Computed values

- diamond (C), B_C–Ge_C, C3v-symmetric defect, net charge +1: RPBE at r2SCAN's lattice average distance between the defect B atom and 3 neighboring C atoms 1.526 angstrom
- 4H-SiC, B_Si–N_C, 4H polytype, charge state 0, C_3v symmetry: HSE06 at r2SCAN's lattice average distance between the defect B atom and 3 neighboring C atoms 1.657 angstrom, average distance between the defect N atom and 3 neighboring Si atoms 1.802 angstrom